Simulation summary

Calculations on SrNiN (space group P4/mmm) with phonons alone in PBEsol, at 300 K yield a mean free path of electrons at 300 K of 34.4 nm.

Calculations on LaZn2 (space group Imma) with r2SCAN yield a net moment of 0.00 μB/atom.

Calculations on AgScO2 (space group P63/mmc) with G0W0@r2SCAN (with r2SCAN's spin-orbit coupling added) yield a calculated least direct gap by G0W0 with spin-orbit coupling of 4.35 eV and a calculated excess of the least direct gap over the band gap by G0W0 with spin-orbit coupling of 0.65 eV.

Calculations on TlCuThSe3 (space group Cmcm) with HSE06 yield a calculated band gap of 2.26 eV.

With r2SCAN, we obtain for cubic lithium zinc antimonide a mean electron mass of 0.22 m_e.

With HSE06, we obtain for cadmium selenocyanate (Cd(SeCN)2) (space group P21/c) a calculated least direct gap of 3.75 eV.

With HSE06, we obtain for Li3ClF6 (space group Cm) a volume of 11.5 Å³/atom.

With r2SCAN, we obtain for PbMo6S8 (space group R-3) an energy of formation of -0.80 eV/atom.

With HSE06, we obtain for Ag2CdTiS4 (space group I-4) a calculated least direct gap of 2.53 eV.

With DD-r2SCANH with spin-orbit coupling, we obtain for Li2LuON (space group P3m1) an excess of the least direct gap over the band gap by DD-r2SCANH of 0.54 eV.

With phonons alone in r2SCAN, at 300 K, we obtain for Y2NS (space group R-3m) a mean free path of electrons at 300 K in r2SCAN of 5.6 nm.

Calculations on TlIn3AsP3 (space group Pmm2) with r2SCAN+rVV10 yield an energy of formation of -0.23 eV/atom.